Calculated properties

| crystal | symmetry | system | theory | remark | result |
|---|---|---|---|---|---|
| In2S2Te | I41md | bromine incorporated on the sulfur sublattice, 1/12 substitution | DFT-PBEsol | - | ΔE_sub 0.7 eV |
| GaAu2CaGe(100) | P4/nmm | film thickness 4.3 Å | DFT-r2SCAN | doubtful | DOS within ~0.2 eV of EF 0.379 states/eV per atom |
| Mg2HfZr3N6 | C2/m | (010) surface, 14.3 Å film | vdW-DF3-opt2 | - | work function Φ 3.3 eV |
| PbIn2ThTe4 | P2/m | antimony incorporated on the tellurium sublattice (next to 3 In, 2 Pb and 1 Th), 1/16 substitution | DFT-r2SCAN | - | ΔE_sub 1.2 eV |